Relaxed structures from a DFT study of interstitial Ti at the perfect 60° dislocation in Si (Fd-3m)

They can include metastable forms and reference structures, such as a clean host or a free molecule. Learned potentials proposed many of the starting structures, and made any amorphous part.

The defect in the dipole's cell (Si576Ti, charge -2, net moment 2 μB), relaxed in r2SCAN:
577
Lattice="18.2425 -18.9558 -1.0481 21.6862 18.9558 0.6063 0 0 15.3992" pbc="T T T"
Si 23.817 -0.405 -0.192
Si 25.958 0.448 -0.19
Si 17.613 -2.763 -0.068
Si 19.854 -16.201 0.011
Si 22.128 -15.394 0.022
Si 20.044 -6.72 0.045
Si 22.253 -5.922 0.041
Si 15.465 -3.6 0.003
Si 22.085 -3.558 -0.046
Si 28.915 -3.326 0.001
Si 24.289 -2.744 -0.036
Si 15.551 -15.418 0.068
Si 15.672 -13.073 0.137
Si 22.289 -13.03 0.07
Si 24.554 -12.266 0.108
Si 17.872 -12.244 0.088
Si 17.9 -9.888 0.105
Si 24.592 -9.877 0.102
Si 20.108 -9.081 0.078
Si 13.495 -6.838 0.144
Si 26.827 -6.661 0.108
Si 15.635 -5.953 0.084
Si 11.284 -3.181 0.141
Si 13.544 -9.156 0.175
Si 26.839 -9.077 0.159
Si 29.049 -5.748 0.163
Si 11.344 -9.885 0.344
Si 10.88 -0.932 0.327
Si 9.117 -6.142 0.482
Si 31.892 -2.582 0.462
Si 38.825 -0.435 0.521
Si 32.406 -0.286 0.478
Si 34.626 0.457 0.506
Si 6.901 -6.783 0.604
Si 9.127 -3.855 0.588
Si 35.026 2.77 0.738
Si 4.971 -2.737 0.757
Si 30.803 3.85 0.932
Si 33.04 6.764 0.886
Si 5.425 -0.402 0.969
Si 7.698 0.319 1.034
Si 1.159 0.417 0.977
Si 30.82 6.135 1.012
Si 8.404 2.626 1.131
Si 28.595 9.864 1.142
Si 29.086 0.878 1.174
Si 28.658 3.131 1.344
Si 10.84 3.295 1.339
Si 10.844 5.749 1.293
Si 26.448 6.799 1.328
Si 13.084 9.064 1.312
Si 26.399 9.122 1.303
Si 17.675 5.908 1.432
Si 24.299 5.932 1.394
Si 13.092 6.639 1.357
Si 19.887 6.705 1.431
Si 19.832 9.067 1.403
Si 15.34 9.856 1.377
Si 22.042 9.875 1.378
Si 15.391 12.247 1.377
Si 22.085 12.234 1.398
Si 17.662 13.012 1.418
Si 24.289 13.07 1.35
Si 24.441 15.423 1.421
Si 15.618 2.724 1.492
Si 22.313 2.744 1.537
Si 17.828 3.543 1.512
Si 24.465 3.58 1.472
Si 17.861 15.375 1.481
Si 20.129 16.184 1.487
Si 13.966 -0.459 1.671
Si 20.533 -0.413 1.72
Si 27.19 -0.306 1.743
Si 16.105 0.386 1.658
Si 22.712 0.402 1.726
Si 18.741 -3.569 1.874
Si 25.524 -3.499 1.927
Si 14.363 -2.81 1.922
Si 20.924 -2.761 1.859
Si 27.755 -2.627 1.937
Si 16.567 -16.245 1.977
Si 18.795 -15.397 1.951
Si 18.954 -13.038 2.004
Si 21.187 -12.231 1.997
Si 21.227 -9.866 2.004
Si 16.801 -9.1 2.036
Si 23.461 -9.075 2.018
Si 16.733 -6.747 2.01
Si 23.416 -6.697 1.977
Si 18.916 -5.928 1.963
Si 25.648 -5.882 2.01
Si 12.351 -3.909 2.044
Si 14.598 -12.269 2.071
Si 14.618 -9.931 2.097
Si 27.976 -9.914 2.103
Si 30.213 -6.603 2.112
Si 12.428 -6.192 2.122
Si 32.514 -5.898 2.249
Si 10.237 -9.166 2.308
Si 31.229 0.692 2.268
Si 10.222 -6.864 2.367
Si 32.751 -3.525 2.393
Si 35.053 -2.77 2.387
Si 35.545 -0.433 2.447
Si 8.107 -2.946 2.549
Si 37.804 0.377 2.466
Si 5.853 -5.958 2.554
Si 5.919 -3.628 2.65
Si 33.995 3.608 2.68
Si 10.834 -0.899 2.772
Si 31.789 2.923 2.773
Si 34.076 5.939 2.781
Si 2.198 -0.396 2.904
Si 4.474 0.418 2.94
Si 8.555 -0.662 2.955
Si 4.971 2.75 2.996
Si 29.722 6.829 2.986
Si 29.696 9.132 3.041
Si 7.308 3.476 3.059
Si 7.43 5.865 3.091
Si 27.558 6.037 3.241
Si 9.713 6.608 3.194
Si 11.96 9.916 3.214
Si 25.308 9.929 3.224
Si 12.145 2.626 3.319
Si 14.282 5.876 3.303
Si 16.517 6.686 3.345
Si 23.193 6.726 3.318
Si 16.477 9.064 3.311
Si 23.133 9.08 3.295
Si 18.715 9.851 3.328
Si 18.766 12.217 3.341
Si 25.333 12.259 3.259
Si 21.003 13.024 3.336
Si 25.565 2.79 3.414
Si 14.391 3.494 3.381
Si 21.177 3.555 3.442
Si 27.656 3.71 3.369
Si 21.008 5.913 3.362
Si 21.193 15.381 3.402
Si 23.424 16.225 3.378
Si 12.678 0.305 3.497
Si 18.992 2.746 3.457
Si 17.213 -0.424 3.625
Si 19.378 0.399 3.616
Si 23.926 -0.393 3.671
Si 26.098 0.481 3.673
Si 15.475 -3.604 3.848
Si 22.093 -3.553 3.805
Si 17.62 -2.768 3.789
Si 24.306 -2.743 3.819
Si 19.859 -16.197 3.865
Si 15.506 -15.44 3.908
Si 22.128 -15.382 3.873
Si 22.293 -13.02 3.92
Si 17.862 -12.253 3.937
Si 20.106 -9.083 3.927
Si 20.046 -6.719 3.892
Si 15.634 -5.959 3.939
Si 22.258 -5.919 3.888
Si 29.082 -3.311 3.938
Si 11.206 -3 3.853
Si 15.655 -13.085 3.976
Si 24.559 -12.254 3.956
Si 17.897 -9.893 3.954
Si 24.601 -9.865 3.951
Si 26.853 -9.066 4.009
Si 13.507 -6.877 4.048
Si 26.839 -6.643 3.958
Si 29.089 -5.757 4.02
Si 13.547 -9.188 4.055
Si 11.34 -9.91 4.2
Si 31.515 -2.642 4.215
Si 32.101 -0.313 4.221
Si 9.127 -6.096 4.32
Si 34.443 0.402 4.335
Si 6.911 -6.754 4.448
Si 9.12 -3.795 4.412
Si 38.835 -0.442 4.378
Si 4.996 -2.739 4.625
Si 34.964 2.725 4.57
Si 33.029 6.736 4.741
Si 1.145 0.427 4.824
Si 30.824 3.774 4.775
Si 5.527 -0.414 4.862
Si 30.814 6.074 4.866
Si 7.869 0.297 4.973
Si 8.437 2.632 4.993
Si 28.597 9.892 4.989
Si 10.849 5.752 5.147
Si 26.431 6.851 5.131
Si 26.392 9.163 5.128
Si 10.854 3.302 5.197
Si 24.3 5.94 5.238
Si 13.095 6.64 5.208
Si 13.083 9.065 5.16
Si 15.339 9.852 5.229
Si 22.043 9.875 5.229
Si 15.389 12.24 5.231
Si 24.295 13.063 5.212
Si 15.607 2.725 5.338
Si 28.735 2.972 5.322
Si 24.452 3.585 5.324
Si 17.671 5.904 5.284
Si 19.885 6.702 5.283
Si 19.832 9.066 5.255
Si 22.086 12.235 5.252
Si 17.66 13.007 5.27
Si 17.875 15.367 5.347
Si 24.458 15.42 5.289
Si 20.134 16.179 5.343
Si 22.304 2.751 5.38
Si 17.823 3.538 5.361
Si 13.832 -0.503 5.492
Si 20.546 -0.414 5.549
Si 15.999 0.376 5.492
Si 22.712 0.408 5.539
Si 18.745 -3.573 5.726
Si 20.926 -2.762 5.706
Si 27.252 -0.322 5.672
Si 16.548 -16.245 5.817
Si 18.782 -15.401 5.797
Si 21.184 -12.233 5.847
Si 23.416 -6.699 5.828
Si 18.923 -5.93 5.813
Si 12.276 -3.742 5.807
Si 25.535 -3.504 5.773
Si 14.361 -2.813 5.757
Si 27.788 -2.642 5.83
Si 18.949 -13.042 5.853
Si 14.612 -12.286 5.925
Si 21.226 -9.867 5.853
Si 16.805 -9.1 5.886
Si 23.462 -9.077 5.868
Si 16.741 -6.745 5.859
Si 12.379 -6.068 5.937
Si 25.65 -5.886 5.863
Si 14.634 -9.959 5.956
Si 27.977 -9.91 5.955
Si 30.224 -6.61 5.978
Si 10.24 -9.149 6.147
Si 32.511 -5.877 6.095
Si 32.647 -3.489 6.146
Si 10.212 -6.844 6.206
Si 34.992 -2.766 6.203
Si 31.39 0.642 6.231
Si 35.495 -0.435 6.257
Si 37.773 0.377 6.294
Si 5.87 -5.953 6.411
Si 8.172 -2.946 6.422
Si 29.107 0.869 6.402
Si 5.967 -3.62 6.514
Si 34.027 3.609 6.54
Si 31.837 2.925 6.639
Si 34.09 5.938 6.633
Si 2.176 -0.392 6.734
Si 4.431 0.433 6.75
Si 4.972 2.757 6.838
Si 29.717 6.84 6.819
Si 8.76 -0.721 6.913
Si 7.308 3.492 6.9
Si 7.43 5.876 6.936
Si 29.701 9.143 6.879
Si 9.714 6.614 7.043
Si 27.587 3.882 7.13
Si 27.51 6.165 7.058
Si 23.138 9.082 7.146
Si 11.962 9.912 7.067
Si 25.324 9.908 7.088
Si 25.351 12.247 7.117
Si 12.148 2.594 7.178
Si 25.567 2.794 7.249
Si 14.388 3.483 7.234
Si 14.278 5.869 7.156
Si 21.015 5.912 7.212
Si 16.513 6.681 7.196
Si 23.199 6.73 7.166
Si 16.474 9.059 7.163
Si 18.71 9.849 7.18
Si 18.759 12.214 7.194
Si 20.995 13.021 7.187
Si 23.407 16.23 7.223
Si 18.993 2.746 7.306
Si 21.179 3.552 7.294
Si 21.184 15.377 7.256
Si 17.21 -0.419 7.438
Si 12.743 0.277 7.423
Si 19.387 0.399 7.443
Si 23.819 -0.401 7.505
Si 25.96 0.444 7.497
Si 22.091 -3.559 7.648
Si 17.602 -2.763 7.625
Si 19.855 -16.2 7.711
Si 22.128 -15.389 7.721
Si 20.044 -6.722 7.744
Si 22.255 -5.923 7.739
Si 15.457 -3.601 7.699
Si 24.3 -2.74 7.659
Si 15.517 -15.444 7.768
Si 15.659 -13.092 7.835
Si 22.293 -13.025 7.769
Si 17.862 -12.253 7.788
Si 24.56 -12.258 7.808
Si 17.897 -9.894 7.804
Si 24.601 -9.867 7.803
Si 20.106 -9.084 7.777
Si 13.492 -6.839 7.843
Si 26.839 -6.643 7.812
Si 15.632 -5.954 7.782
Si 29.081 -3.302 7.832
Si 11.285 -3.181 7.84
Si 13.542 -9.158 7.874
Si 26.853 -9.067 7.861
Si 29.09 -5.755 7.881
Si 11.343 -9.889 8.043
Si 10.882 -0.932 8.027
Si 31.528 -2.638 8.064
Si 9.118 -6.141 8.182
Si 38.814 -0.437 8.219
Si 32.252 -0.338 8.152
Si 34.529 0.384 8.221
Si 6.902 -6.783 8.305
Si 9.129 -3.854 8.288
Si 34.984 2.718 8.43
Si 4.977 -2.737 8.457
Si 30.815 3.828 8.6
Si 33.038 6.76 8.581
Si 5.429 -0.403 8.667
Si 7.701 0.319 8.733
Si 1.15 0.421 8.676
Si 30.822 6.116 8.704
Si 8.406 2.626 8.831
Si 28.595 9.864 8.843
Si 29.055 0.899 8.85
Si 28.656 3.15 9.033
Si 10.84 3.294 9.038
Si 10.844 5.748 8.992
Si 26.444 6.808 9.037
Si 13.082 9.062 9.013
Si 26.397 9.129 9.01
Si 17.674 5.907 9.132
Si 24.297 5.937 9.091
Si 13.092 6.637 9.057
Si 19.887 6.703 9.13
Si 19.832 9.065 9.102
Si 15.336 9.856 9.078
Si 22.042 9.873 9.077
Si 15.382 12.248 9.078
Si 22.085 12.231 9.098
Si 17.651 13.011 9.12
Si 24.289 13.068 9.051
Si 24.45 15.42 9.12
Si 15.618 2.723 9.191
Si 22.309 2.748 9.234
Si 17.827 3.542 9.211
Si 24.459 3.587 9.166
Si 17.828 15.376 9.177
Si 20.107 16.185 9.185
Si 13.966 -0.46 9.37
Si 20.527 -0.412 9.414
Si 27.175 -0.286 9.45
Si 16.105 0.386 9.357
Si 22.705 0.406 9.419
Si 20.904 -2.762 9.54
Si 18.788 -15.398 9.646
Si 18.727 -3.571 9.562
Si 25.516 -3.496 9.618
Si 14.362 -2.811 9.622
Si 16.558 -16.248 9.673
Si 18.952 -13.04 9.701
Si 21.185 -12.231 9.694
Si 21.227 -9.866 9.702
Si 16.798 -9.103 9.734
Si 23.461 -9.074 9.717
Si 16.73 -6.75 9.707
Si 23.415 -6.696 9.676
Si 18.912 -5.93 9.659
Si 25.647 -5.879 9.712
Si 12.35 -3.911 9.745
Si 27.752 -2.6 9.686
Si 14.593 -12.274 9.768
Si 14.615 -9.936 9.794
Si 27.975 -9.918 9.807
Si 30.214 -6.615 9.839
Si 12.428 -6.194 9.821
Si 10.236 -9.168 10.006
Si 32.505 -5.898 9.957
Si 32.649 -3.514 9.984
Si 31.183 0.687 9.974
Si 10.221 -6.866 10.066
Si 34.993 -2.767 10.069
Si 35.522 -0.443 10.146
Si 8.111 -2.946 10.249
Si 37.787 0.375 10.162
Si 5.853 -5.958 10.254
Si 5.922 -3.629 10.35
Si 33.987 3.597 10.372
Si 10.836 -0.9 10.473
Si 31.783 2.912 10.46
Si 34.072 5.931 10.475
Si 2.202 -0.396 10.595
Si 4.476 0.42 10.634
Si 8.558 -0.662 10.654
Si 4.974 2.751 10.692
Si 29.723 6.818 10.678
Si 29.697 9.124 10.738
Si 7.309 3.476 10.757
Si 7.431 5.865 10.789
Si 27.559 6.031 10.945
Si 9.713 6.606 10.893
Si 11.958 9.907 10.92
Si 25.307 9.931 10.929
Si 12.146 2.625 11.019
Si 14.282 5.875 11.003
Si 16.517 6.686 11.044
Si 23.192 6.726 11.017
Si 16.476 9.064 11.011
Si 23.133 9.08 10.996
Si 18.714 9.85 11.026
Si 18.764 12.215 11.039
Si 25.333 12.261 10.961
Si 21 13.022 11.032
Si 25.555 2.801 11.108
Si 14.392 3.492 11.081
Si 21.175 3.555 11.142
Si 27.659 3.699 11.067
Si 21.007 5.913 11.062
Si 21.193 15.38 11.086
Si 23.424 16.227 11.068
Si 12.681 0.304 11.197
Si 18.991 2.746 11.157
Si 17.213 -0.425 11.324
Si 19.377 0.399 11.315
Si 23.906 -0.388 11.366
Si 26.073 0.498 11.373
Si 15.475 -3.606 11.547
Si 22.053 -3.557 11.48
Si 17.62 -2.769 11.486
Si 24.249 -2.741 11.483
Si 19.859 -16.197 11.557
Si 15.505 -15.438 11.606
Si 22.128 -15.384 11.568
Si 22.291 -13.022 11.617
Si 17.861 -12.254 11.634
Si 20.103 -9.085 11.625
Si 20.04 -6.722 11.588
Si 15.633 -5.961 11.638
Si 22.249 -5.921 11.584
Si 11.208 -3.001 11.555
Si 15.653 -13.084 11.673
Si 24.556 -12.258 11.654
Si 17.894 -9.895 11.652
Si 24.596 -9.869 11.651
Si 26.847 -9.073 11.71
Si 13.505 -6.88 11.747
Si 26.827 -6.652 11.662
Si 29.071 -5.761 11.738
Si 29.015 -3.318 11.677
Si 13.545 -9.192 11.753
Si 11.337 -9.915 11.897
Si 31.534 -2.695 11.913
Si 32.102 -0.307 11.923
Si 9.127 -6.096 12.019
Si 34.446 0.406 12.048
Si 6.912 -6.756 12.146
Si 9.121 -3.796 12.113
Si 38.843 -0.444 12.06
Si 4.995 -2.739 12.322
Si 34.96 2.73 12.267
Si 33.025 6.729 12.436
Si 1.15 0.425 12.512
Si 30.819 3.759 12.462
Si 5.527 -0.414 12.558
Si 30.809 6.065 12.565
Si 7.869 0.297 12.671
Si 8.436 2.632 12.691
Si 28.598 9.889 12.686
Si 10.849 5.751 12.847
Si 26.434 6.844 12.833
Si 26.394 9.159 12.83
Si 10.854 3.301 12.896
Si 24.299 5.941 12.938
Si 13.096 6.638 12.908
Si 13.085 9.062 12.865
Si 15.339 9.855 12.927
Si 22.043 9.874 12.928
Si 15.387 12.245 12.935
Si 22.086 12.234 12.949
Si 24.294 13.066 12.911
Si 15.608 2.723 13.039
Si 28.747 2.921 13.011
Si 24.45 3.588 13.025
Si 17.671 5.904 12.983
Si 19.885 6.701 12.983
Si 19.832 9.065 12.953
Si 17.66 13.006 12.967
Si 17.872 15.365 13.011
Si 24.456 15.422 12.981
Si 20.133 16.177 13.019
Si 22.302 2.752 13.08
Si 17.824 3.537 13.062
Si 13.834 -0.504 13.193
Si 20.543 -0.414 13.25
Si 16.001 0.374 13.193
Si 22.707 0.41 13.242
Si 18.744 -3.572 13.425
Si 25.421 -3.524 13.422
Si 20.924 -2.762 13.404
Si 27.205 -0.333 13.364
Si 16.557 -16.238 13.511
Si 18.79 -15.4 13.492
Si 21.182 -12.237 13.545
Si 23.401 -6.708 13.525
Si 18.923 -5.93 13.512
Si 12.279 -3.743 13.508
Si 14.365 -2.814 13.459
Si 27.619 -2.67 13.509
Si 18.949 -13.042 13.55
Si 14.614 -12.283 13.625
Si 21.22 -9.872 13.552
Si 16.805 -9.099 13.585
Si 23.453 -9.085 13.566
Si 16.741 -6.745 13.559
Si 12.38 -6.07 13.637
Si 25.628 -5.897 13.561
Si 14.634 -9.956 13.655
Si 27.977 -9.91 13.656
Si 30.221 -6.603 13.689
Si 10.24 -9.152 13.846
Si 32.517 -5.87 13.802
Si 32.778 -3.492 13.847
Si 10.212 -6.847 13.905
Si 35.066 -2.756 13.892
Si 35.539 -0.424 13.947
Si 31.448 0.714 13.94
Ti 30.518 -1.727 14.032
Si 37.806 0.382 13.983
Si 5.87 -5.953 14.109
Si 8.169 -2.947 14.122
Si 29.101 0.811 14.146
Si 5.963 -3.62 14.213
Si 34.04 3.62 14.243
Si 34.088 5.948 14.332
Si 2.176 -0.392 14.428
Si 4.433 0.431 14.446
Si 31.83 2.993 14.365
Si 4.97 2.756 14.535
Si 29.716 6.837 14.518
Si 8.757 -0.721 14.613
Si 7.308 3.491 14.598
Si 7.429 5.875 14.635
Si 29.7 9.14 14.577
Si 9.713 6.614 14.742
Si 27.601 3.844 14.825
Si 27.518 6.136 14.75
Si 23.138 9.082 14.846
Si 11.963 9.918 14.767
Si 25.324 9.908 14.786
Si 25.35 12.248 14.816
Si 12.148 2.594 14.878
Si 25.564 2.79 14.948
Si 14.388 3.482 14.934
Si 14.279 5.868 14.856
Si 21.015 5.911 14.913
Si 16.514 6.682 14.895
Si 23.2 6.729 14.869
Si 16.475 9.06 14.861
Si 18.712 9.849 14.878
Si 18.764 12.214 14.89
Si 20.998 13.021 14.883
Si 21.18 15.379 14.942
Si 23.405 16.23 14.915
Si 18.995 2.745 15.008
Si 21.181 3.552 14.997
Si 17.212 -0.42 15.14
Si 12.742 0.277 15.122
Si 19.389 0.398 15.147
